DFT results

formula	symmetry	theory	ε1 at 633 nm	Im(ε) at 633 nm
Ir4ScLa2As3	P-4m2	r2SCAN	10	16